Calculated properties

indium(III) arsenide in P6_3mc, (10-10) inversion domain boundary with the Holt structure, after sliding sideways from the ideal structure, repeated every 30 Å; HSE06 on r2SCAN geometries (remark: not checked against measurements; the cell has little or no gap); calculated band gap narrowing: 0.227 eV; valence band edge relative to the perfect crystal's: 0.192 eV; conduction band edge relative to the perfect crystal's: -0.035 eV; calculated band gap without the fault: 0.387 eV
zinc(II) oxide in P6_3mc, (0001) I2 intrinsic stacking fault, under 3% tensile strain along the plane's normal, counting the work against that constant stress, repeated every 48 Å; DFT-r2SCAN (remark: not checked against measurements); calculated band gap narrowing: 0.034 eV; valence band edge relative to the perfect crystal's: 0.018 eV; conduction band edge relative to the perfect crystal's: -0.016 eV
zinc(II) sulfide in F-43m, APB on (110), after sliding sideways from the ideal structure, repeated every 30 Å; HSE06 on r2SCAN geometries (remark: not checked against measurements); calculated band gap narrowing: 1.838 eV; valence band edge relative to the perfect crystal's: 1.431 eV; conduction band edge relative to the perfect crystal's: -0.407 eV; calculated band gap without the fault: 3.376 eV
gallium(III) arsenide in F-43m, APB on (110), after sliding sideways from the ideal structure, under 3% tensile strain along the plane's normal, counting the work against that constant stress, repeated every 31 Å; HSE06 on r2SCAN geometries (remark: not checked against measurements); calculated band gap narrowing: 0.242 eV; valence band edge relative to the perfect crystal's: 0.184 eV; conduction band edge relative to the perfect crystal's: -0.058 eV; calculated band gap without the fault: 1.016 eV
gallium(III) nitride in P6_3mc, (0001) I3 (T2) stacking fault, repeated every 52 Å; TASK on r2SCAN geometries (remark: not checked against measurements); calculated band gap narrowing: 0.080 eV; valence band edge relative to the perfect crystal's: 0.040 eV; conduction band edge relative to the perfect crystal's: -0.040 eV
gallium(III) antimonide in F-43m, APB on (110), under 2% compressive biaxial strain in the plane, repeated every 30 Å; TASK on r2SCAN geometries (remark: not checked against measurements); calculated band gap narrowing: 0.115 eV; valence band edge relative to the perfect crystal's: 0.023 eV; conduction band edge relative to the perfect crystal's: -0.092 eV
zinc(II) selenide in F-43m, APB on (110), after sliding sideways from the ideal structure, under 3% tensile strain along the plane's normal, counting the work against that constant stress, repeated every 31 Å; TASK on r2SCAN geometries (remark: not checked against measurements); calculated band gap narrowing: 1.555 eV; valence band edge relative to the perfect crystal's: 0.718 eV; conduction band edge relative to the perfect crystal's: -0.837 eV
AlAs in F-43m, coherent twin boundary on (111), a rotation twin, under 3% tensile strain along the plane's normal, counting the work against that constant stress, repeated every 34 Å; DFT-r2SCAN (remark: not checked against measurements; a shift away from the gap comes only from the repetition); calculated band gap narrowing: -0.042 eV; valence band edge relative to the perfect crystal's: 0.010 eV; conduction band edge relative to the perfect crystal's: 0.052 eV
beryllia in P6_3mc, (0001) I2 intrinsic stacking fault, under 2% compressive biaxial strain in the plane, repeated every 48 Å; TASK on r2SCAN geometries (remark: not checked against measurements); calculated band gap narrowing: 0.355 eV; valence band edge relative to the perfect crystal's: 0.057 eV; conduction band edge relative to the perfect crystal's: -0.298 eV
CdTe in F-43m, intrinsic stacking fault on (111), under 2% compressive biaxial strain in the plane, repeated every 42 Å; TASK on r2SCAN geometries (remark: not checked against measurements; a shift away from the gap comes only from the repetition); calculated band gap narrowing: -0.005 eV; valence band edge relative to the perfect crystal's: 0.003 eV; conduction band edge relative to the perfect crystal's: 0.008 eV
carborundum in P6_3mc, stacking fault denoted (4,1) in Zhdanov's notation, lying in the (0001) plane, 4H polytype, Zhdanov numbers counted towards the Si face, repeated every 53 Å; DFT-r2SCAN (remark: not checked against measurements); calculated band gap narrowing: 0.432 eV; valence band edge relative to the perfect crystal's: 0.000 eV; conduction band edge relative to the perfect crystal's: -0.432 eV
ZnTe in F-43m, shifted antiphase boundary on (110), after sliding sideways from the ideal structure, repeated every 30 Å; HSE06 on r2SCAN geometries (remark: not checked against measurements; a shift away from the gap comes only from the repetition); calculated band gap narrowing: 0.044 eV; valence band edge relative to the perfect crystal's: 0.075 eV; conduction band edge relative to the perfect crystal's: 0.031 eV
beryllium selenide in F-43m, laterally shifted antiphase boundary on (110), after sliding sideways from the ideal structure, repeated every 30 Å; TASK on r2SCAN geometries (remark: not checked against measurements; a shift away from the gap comes only from the repetition); calculated band gap narrowing: 0.090 eV; valence band edge relative to the perfect crystal's: 0.091 eV; conduction band edge relative to the perfect crystal's: 0.002 eV
CdS in P63mc, inversion domain boundary of the type IDB* on (11-20), repeated every 30 Å; TASK on r2SCAN geometries (remark: not checked against measurements; a shift away from the gap comes only from the repetition); calculated band gap narrowing: -0.014 eV; valence band edge relative to the perfect crystal's: 0.011 eV; conduction band edge relative to the perfect crystal's: 0.025 eV
boron nitride in F-43m, (111) CTB, a rotation twin, repeated every 36 Å; DFT-r2SCAN (remark: not checked against measurements; a shift away from the gap comes only from the repetition); calculated band gap narrowing: -0.044 eV; valence band edge relative to the perfect crystal's: 0.014 eV; conduction band edge relative to the perfect crystal's: 0.058 eV
cadmium(II) selenide in F-43m, APB on (110), after sliding sideways from the ideal structure, repeated every 30 Å; DFT-r2SCAN (remark: not checked against measurements); calculated band gap narrowing: 0.939 eV; valence band edge relative to the perfect crystal's: 0.843 eV; conduction band edge relative to the perfect crystal's: -0.096 eV